Within LAK on r2SCAN geometries, an H atom (neighbours In at 1.81 Å (which has 4 O), In at 2.00 Å (5 O); nearest O at 2.56 and 2.73 Å) at an O vacancy with one H 2.8 Å away (charge -1; as H on metal; the missing O was bonded to 2 In and 1 Zn; the metals nearest to the vacant site are In at 1.8 Å, Zn at 1.9 Å, In at 2.5 Å, Zn at 2.7 Å and In at 3.6 Å) in a-In-Zn-O (cation ratio In:Zn = 5:1) (remark: such values missed their lab check, which had only other elements; a learned potential made the glass; it may ionize in a larger cell; metals trap two of the electrons, and in HSE06 such forms are almost never as stable as charge +1) is found to have a quadrupole coupling C_Q of ²H of 0.076 MHz and a field-gradient asymmetry η of 0.05.

Within r2SCAN+rVV10 on rescaled r2SCAN geometries, F migration by the interstitial mechanism in V (Im-3m) (remark: not checked against measurements; run without spin, though r2SCAN would give the crystal moments) is found to have a migration barrier for diffusion in three dimensions (without zero-point energy) of 0.71 eV and a migration barrier for diffusion in three dimensions (with zero-point energy from r2SCAN) of 0.71 eV.

The Mg–P complex (Mg_In–P_In) in zinc-blende InP (charge 0, C1 symmetry, local vibrational mode: the highest of 12 found about its light atoms) was studied in RPBE at r2SCAN's lattice (remark: further local modes may be missing), where its harmonic wavenumber (64-site cell, one k-point) equals 373 cm-1.

The C–Ti complex (C_O–Ti_In) in c-In2O3 (charge +2, spin 1/2, on the In site with 6 O at a mean 2.19 Å, about C1 symmetry, nucleus: In with 5 O at 2.12 to 2.16 Å, 3.46 Å from the atom with the most spin) was studied in PBEsol on HSE06 geometries, where its quadrupole coupling eQVzz/h of ¹¹⁵In equals 231 MHz and its net spin on the atom (in its Voronoi cell) equals 0.007 electrons.

An ordered alloy with Ca on 1 of 16 Mo sites in Mo (Im-3m) (neutral Mo15Ca cell of symmetry Pm-3m, in tension along [100], other stresses relaxed) was studied in r2SCAN meta-GGA, where its transverse strain (along [010], at 1% tensile strain) equals -0.3 %, its transverse strain (along [010], at 2.5% tensile strain) equals -0.6 %, its transverse strain (along [010], at 5% tensile strain) equals -1.2 %, its transverse strain (along [010], at 7.5% tensile strain) equals -1.8 %, its transverse strain (along [010], at 10% tensile strain) equals -2.5 % and its transverse strain (along [010], at 12.5% tensile strain) equals -3.2 %.

A loss peak (mostly the symmetric N-H stretch of NH2 bonded to two Hf) in the infrared difference spectrum (after less before, reacting groups only, field normal to the surface, 20 cm-1 line width) of the step N-H* + SiMe3(NMe2) → N-SiMe3* + HNMe2 on amine-functionalized monoclinic HfO2(001) (3.8 bridging NH2 per nm², 3.8 bridging OH per nm²) (cell area 1.1 nm²) was studied in r2SCAN+rVV10 (remark: such values missed their lab check in r2SCAN+rVV10; the product may have lower forms), where its harmonic wavenumber equals 3474 cm-1.

the reaction HfCp2Cl2* → Hf(cyclo[CCHCHCHCH])CpCl2* + H* on Hf/N-terminated HfN(100) was studied in optB88-vdW//rev-vdW-DF2 (remark: this method puts whole depositions too far uphill), where its reaction energy (each species adsorbed separately) equals -1.86 eV.

The reaction NH3(g) → N(surface) + 3/2 H2(g) on initially bare Ag(111), after adsorbing 1.2 N per nm² (0.86 nm² cell) was studied in rev-vdW-DF2//r2SCAN+rVV10 (remark: r2SCAN+rVV10 missed its lab check), where its mean reaction energy (from zero up to this coverage) equals 3.71 eV.

Within HSE06 hybrid DFT, the N_O defect in an a-HfO2/a-SiO2 stack between TiN(001) electrodes with 1.7 surplus O/nm² (9.2 Å from the electrode's outer plane at interface 2 (with the amorphous SiO2) and 1.6 Å from the boundary between the oxides, in the amorphous SiO2, at a site bonded to 2 Si, 8.6×10¹³ per cm²) (remark: one site in one model) is found to have a charge state at the electrode's Fermi level of -1 e, a number of Bader electrons that the electrode gains from the defect of -0.45, a length of the N atom's shortest bond, to Si of 1.680 Å and a Bader charge of the N atom of -2.25 e.

Within r2SCAN meta-GGA, the Mg–vacancy complex (Mg_Hf–V_O) in HfZrO4 (#7) (O site, 2 Hf + 1 Zr neighbours at a mean 2.11 Å, net moment 1 μB at charge +1 and 0 μB at charge 0) (remark: one charge is never the lowest (negative U); the host also self-traps holes; from an extrapolated curve; such barriers missed their lab check, and real ones can be far lower) is found to have a classical capture barrier from the configuration-coordinate curves (hole capture at charge 0) of 0.20 eV and a Marcus capture barrier (hole capture at charge 0) of 0.23 eV.

the [Ce(H2NSO3)(H2O)8]²⁺ complex in water (tricapped trigonal prismatic, doublet, ligand bound by 1 sulfuryl O; ligand, in any protonation state: sulfamate) was studied in ωB97M-V/SMD//B3LYP-D4 with 12 explicit outer waters, where its total intrinsic atomic orbital charge on the outer waters equals 0.57 e.

Within optB88-vdW//rev-vdW-DF2, the transfer of one fluorine atom from RhF6* to the surface, leaving RhF5*, on Al/Rh-terminated RhAl(110) with Rh preadsorbed at an areal density of 15.8 nm⁻² (surface cell area 1.01 nm²) (remark: the same calculation in rev-vdW-DF2 missed its lab check on clean surfaces' barriers; the surface itself rearranges) is found to have an energy of the transition state relative to the gas-phase reactant of -4.18 eV.